Simulation summary

SevenNet-0 (machine-learned potential) run on RbNaPtF6 in P312, neutral F vacancy, 27-atom cell, from the pure elements finished: E_f = 2.5 eV
r²SCAN run on tetragonal YLa2Mg in I-4m2, neutral magnesium-on-lanthanum antisite (Mg_La) (site 2 of 2), 36-site supercell, all Δμ = 0 relative to the elemental phases finished: E_f = 0.0 eV
HSE06 run on Sc8Ge3BiTe4 in R-3m, neutral Sc vacancy (next to 1 Bi, 2 Ge and 3 Te), 32-atom cell, from the pure elements (remark: doubtful: it includes the strain energy of another functional's geometry) finished: E_f = 3.2 eV
LDA run on monoclinic SnGe in Cm, neutral vacancy on the germanium sublattice (V_Ge) (next to 2 Ge and 2 Sn), Sn-rich case, periodic cell with 36 atoms (remark: doubtful: it includes the strain energy of another functional's geometry) finished: E_f = 1.6 eV
optB86b-vdW run on rhombohedral Bi2AuSb in R-3m, neutral vacancy on the bismuth sublattice (V_Bi), 28-site supercell, all Δμ = 0 relative to the elemental phases (remark: doubtful: it includes the strain energy of another functional's geometry) finished: E_f = 1.4 eV
PBEsol run on monoclinic Ga3In3P2Sb4 in Cm, neutral vacancy on the phosphorus sublattice (V_P) (site 1 of 2), 36-site supercell, all Δμ = 0 relative to the elemental phases finished: E_f = 1.2 eV
r²SCAN run on cubic InZnNiTi in F-43m, neutral vacancy on the nickel sublattice (V_Ni), 32-site supercell, all Δμ = 0 relative to the elemental phases finished: E_f = 1.1 eV
AM05 run on tetragonal SnZn2La5 in I4/mcm, neutral native lanthanum interstitial (La_i), 32-site supercell, all Δμ = 0 relative to the elemental phases (remark: doubtful: it includes the strain energy of another functional's geometry) finished: E_f = 0.6 eV
r²SCAN run on tetragonal Os2YSi2 in I4/mmm, neutral osmium-on-silicon antisite (Os_Si), 25-site supercell, all Δμ = 0 relative to the elemental phases finished: E_f = 2.7 eV
PBEsol run on cubic BiPtSb in P213, neutral platinum-on-bismuth antisite (Pt_Bi), 24-site supercell, all Δμ = 0 relative to the elemental phases finished: E_f = 1.6 eV
PBEsol run on rhombohedral MnCdNa2Cl6 in R3, neutral native manganese interstitial (Mn_i), 30-site supercell, all Δμ = 0 relative to the elemental phases finished: E_f = 2.5 eV
PET-OMat-S (machine-learned potential) run on ZrVPt6 in P4/mmm, neutral Zr vacancy, 32-atom cell, from the pure elements finished: E_f = 3.8 eV
PBEsol run on orthorhombic GaIn5P5As in Pmm2, neutral vacancy on the phosphorus sublattice (V_P) (site 1 of 5), 24-site supercell, all Δμ = 0 relative to the elemental phases finished: E_f = 2.2 eV
optB88-vdW run on HfPd2Ag in P4/mmm, neutral Ag vacancy, 32-atom cell, from the pure elements (remark: doubtful: it includes the strain energy of another functional's geometry) finished: E_f = 0.8 eV
PBEsol run on orthorhombic AgAu4Pt in Cmc21, neutral silver-on-gold antisite (Ag_Au) (next to 3 Ag, 7 Au and 2 Pt), 36-site supercell, all Δμ = 0 relative to the elemental phases finished: E_f = -0.1 eV
BLYP run on Ti3MoNi2 in P4/mmm, neutral Ti vacancy (next to 4 Mo, 4 Ni and 6 Ti), 24-atom cell, from the pure elements (remark: doubtful: it includes the strain energy of another functional's geometry) finished: E_f = 1.9 eV
PBEsol run on tetragonal GaRu4Ti5 in P4/mmm, neutral vacancy on the ruthenium sublattice (V_Ru) (site 2 of 2), 40-site supercell, all Δμ = 0 relative to the elemental phases finished: E_f = 2.4 eV
PBEsol run on orthorhombic V2TiSi6 in C222, neutral vacancy on the silicon sublattice (v_Si) (next to 5 Si, 3 Ti and 2 V), 36-site supercell, all Δμ = 0 relative to the elemental phases finished: E_f = 3.0 eV
HSE06 run on orthorhombic Si4Ge3Sn in Cmm2, neutral vacancy on the tin sublattice (V_Sn), 32-site supercell, all Δμ = 0 relative to the elemental phases (remark: doubtful: it includes the strain energy of another functional's geometry) finished: E_f = 3.4 eV
r²SCAN run on tetragonal Pd9Cr2Sc in P4/mmm, neutral chromium-on-palladium antisite (Cr_Pd) (site 3 of 4), 48-site supercell, all Δμ = 0 relative to the elemental phases (remark: not the ground state) finished: E_f = 0.3 eV
r²SCAN run on Ba4SnP in P4/mmm, neutral P-on-Sn antisite, 24-atom cell, from the pure elements finished: E_f = -0.7 eV
PBEsol run on tetragonal Sn2Mg2Sr in P4/nmm, neutral native strontium interstitial (Sr_i), 30-site supercell, all Δμ = 0 relative to the elemental phases finished: E_f = 1.8 eV
HSE06 run on orthorhombic RhIrSr6 in Amm2, neutral vacancy on the strontium sublattice (V_Sr) (site 1 of 4), 24-site supercell, all Δμ = 0 relative to the elemental phases (remark: doubtful: it includes the strain energy of another functional's geometry) finished: E_f = 1.8 eV
HSE06 run on CuMnSnSe4 in Imma, neutral Sn-on-Mn antisite, 28-atom cell, from the pure elements (remark: doubtful: it includes the strain energy of another functional's geometry) finished: E_f = 1.5 eV